Computed values

[HSE06] Cs2ReBr5F [I4mm]: calculated band gap = 2.86 eV
[r2SCAN] Na2CuInF8 [P-1]: n-type DOS effective mass = 19 m_0, NC (300 K) = 2.1e+21 per cm³, energy separation between the two lowest conduction bands = 4.13 eV, mh* = 13 m_0, hole DOS mass mdh = 15 m_0, valence band effective density of states Nv at room temperature = 1.5e+21 per cm³
[r2SCAN+rVV10] MnGe2Te4 [R-3m]: G = 19.5 GPa, Young's modulus = 49.3 GPa, Poisson ratio = 0.27, mass density = 6.22 g/cm³, bulk modulus B = 32.9 GPa, universal elastic anisotropy (AU) = 1.2
[r2SCAN] V4Ga2C [Fd-3m]: magnetization M = 0.00 μB per atom
[r2SCAN+rVV10] RbGaAs [C2/m]: formation energy from the elements = -0.51 eV atom⁻¹
[r2SCAN] Ba4HgIn [P4/mmm]: unscreened Drude plasma energy = 2.71 eV, smallest principal value of unscreened ħω_p = 1.34 eV, first (lowest) plasmon energy = 6.32 eV, plasmonic quality factor −ε1/ε2 at 633 nm = 0.58, total solar absorptance of an opaque surface = 44 %, light transmittance τv of a 10 nm layer = 48 %
[r2SCAN+U] Mn2CrO4 [C2/c]: ratio of bulk modulus to shear modulus = 3.00, longitudinal sound velocity = 7.12 km/s, transverse acoustic velocity = 3.42 km/s, mean sound speed = 3.84 km/s, Debye temperature θD = 515 K, minimum lattice thermal conductivity κ_min = 1.6 W/m-K
[r2SCAN+rVV10] Cs2K3NaBr6 [C2/m]: calculated min. direct gap = 4.76 eV
[r2SCAN] Zn3B7O13Cl [R3c]: ratio of bulk modulus to shear modulus = 1.57, longitudinal sound velocity = 8.49 km/s, transverse acoustic velocity = 4.98 km/s, mean sound speed = 5.52 km/s, Debye temperature θD = 784 K, minimum lattice thermal conductivity κ_min = 2.3 W/m-K
[r2SCAN+U] Fe3B7O13Cl [R3c]: effective mass of conduction electrons within the a–b plane = 14 m_0
[r2SCAN+U] Cs2CuPu3O12 [P-1]: average Bader volume per Cs atom = 38.8 Å3, average Bader volume per Cu atom = 8.8 Å3, average Bader volume per Pu atom = 13.6 Å3, average Bader volume per O atom = 15.4 Å3
[r2SCAN] Fe5Co6Si [Immm]: d ln M/d ln V = 0.40, bulk modulus B = 202 GPa